## α-cristobalite SiO2(101) with 4.9 single silanols per nm², band of the O-C stretch of CH3 bonded to O (the 3rd highest in wavenumber of 3 such; one mode per cell) at the reacting site before the step O-Hf(OMe)3* → O-HfH(OMe)2* + H2C=O (earlier: Hf(OMe)4 monomer binds at O-H and loses OMe as MeOH), 1.6 nm² cell
PBEsol results
remark: not checked against measurements
infrared intensity (per cell, field normal to the surface): 7.2 km/mol